Calculated properties

Crystal	System	Method	Remark	¹⁷O NMR quadrupolar coupling parameter C_Q [MHz]
amorphous form of InGaZnO4	O atom (bonded to 2 Ga and 1 Zn; 3.24 Å from the defect) at an O vacancy holding one H (charge +1; as H on metal; the missing O was bonded to 1 In, 1 Ga and 2 Zn; nearest metals Ga at 1.9 Å, In at 2.3 Å, Zn at 2.6 Å, Zn at 3.1 Å and In at 3.6 Å)	LAK on r²SCAN geometries	such values missed their lab check; a learned potential made the glass; includes a lasting rearrangement of the glass	5.38